DFT results

- carborundum (SiC) in No. 186, In_Si at the C-core 90° Shockley partial in the basal plane, 4H polytype, Burgers vector 1/3⟨1-100⟩, line along ⟨11-20⟩, glide plane (0001), core structure: glide set, with the single-period reconstruction, one defect per 12.3 Å of line: r2SCAN (remark: not checked against measurements) ε(0/-1) − E_VBM in the bulk 0.22 eV
- GaAs in F-43m, interstitial H at the Ga core of the Frank partial of vacancy type, Burgers vector 1/3⟨111⟩, line along ⟨110⟩, fault plane (111), lowest core structure found, one defect per 16.0 Å of line: r2SCAN (remark: not checked against measurements; includes the potential of a charged line, which depends on the cell) Fermi level above the bulk VBM at which the defect at the core changes between charge states +1 and -1 0.56 eV